{"compound": "K₃Cd₂SbO₆", "space_group": "C2/m", "system": "N_O, 4i site at (0.27, 0, 0.69)", "method": "DFT-HSE06", "ε(1+/0) − Ev [eV]": 1.02, "Ec − ε(1+/0) [eV]": 2.31, "ε(0/1−) − Ev [eV]": 2.03, "Ec − ε(0/1−) [eV]": 1.30}
{"compound": "Sr₃Ga₄O₉", "space_group": "P1̄", "system": "Sr_Ga, 2i, frac. coords. 0.25 0.75 0.44, growth conditions minimizing the defect's E_form", "method": "r²SCAN with HSE06 band edges", "formation energy for EF in the middle of the band gap [eV]": 2.06}
{"compound": "Sb₃AsS₆", "space_group": "Cmc2₁", "method": "r²SCAN+rVV10", "calculated electronic band gap of a single layer [eV]": 2.01, "calculated energy gap of an isolated layer including spin–orbit effects [eV]": 1.98}
{"compound": "monoclinic GaAlO₃", "space_group": "C2/m", "system": "V_O, 4i site at (0.5, 0, 0.24)", "method": "DFT-HSE06", "remark": "further charges may be stable", "ε(2+/0) − Ev [eV]": 1.97, "Ec − ε(2+/0) [eV]": 3.21}
{"compound": "FeB₂", "space_group": "Pnma", "system": "(010) facet, B-terminated, with Fe beneath", "method": "DFT-r2SCAN", "work function φ [eV]": 5.54}
{"compound": "alpha-quartz SiO2", "space_group": "P3221", "system": "C on O's site next to interstitial K", "method": "DFT-HSE06", "remark": "C_O–K_i(+2) may not be converged", "total magnetic moment in charge state +2 [μ_B]": 1}
{"compound": "Sc2Mo3Ge4", "space_group": "Pnma", "system": "(100) surface, ending in 2 Sc over Ge", "method": "DFT-r2SCAN", "azimuthally averaged tensile surface stress [N/m]": 2.5}
{"compound": "Ba3Ti2O7", "space_group": "Fmm2", "system": "Ba vacancy, site 8c at 0 0.18 0.0", "method": "r²SCAN with HSE06 band edges", "remark": "further charges may be stable", "number of unpaired electrons in the 0 charge state": 0.00, "number of unpaired electrons in the -1 charge state": 1, "number of unpaired electrons in the -2 charge state": 0.00}